Simulation summary

With CCSD(T)//ωB97X-D3(BJ), we obtain for the gas-phase ion-pair formation e⁻ + Si(OMe)4 → Si(OMe)3⁺ + OCH3⁻ + e⁻ (remark: not checked against measurements) a 0 K thermochemical threshold energy of 9.91 eV.
With r2SCAN-D4//ωB97X-D3(BJ), we obtain for the gas-phase ion-pair formation e⁻ + Hf(iPr)Cl3 → HfCl3⁻ + iPr⁺ + e⁻ (remark: not checked against measurements) a 0 K thermochemical threshold energy of 9.13 eV.
With DD-PBE0, we obtain for one added water molecule (whole or as two hydroxyls) in amorphous In-Ga-Zn oxide (In:Ga:Zn = 4:2:3) (Fermi level at the conduction band minimum, against water vapour) (remark: a learned potential made the glass; not checked against measurements, and a related check on crystals missed; without dispersion) a standard deviation over sites beside voids of the formation energy (charge 0, as two hydroxyls) of 0.34 eV and a standard deviation over sites beside voids of the formation energy (charge 0, as a whole molecule) of 0.20 eV.
With r2SCAN, we obtain for Si_{N} in wurtzite aluminum nitride (net magnetization 1 μB (q = +4), 2 μB (q = +3)) (remark: it has rearranged away from the named sites; one charge is never the lowest (negative U); an unsure charge correction) an offset ΔQ of the potential energy curve minima for charge states +4 and +3 of 4.63 amu^½ Å and a maximum atomic displacement between charge states +4 and +3 of 0.71 Å.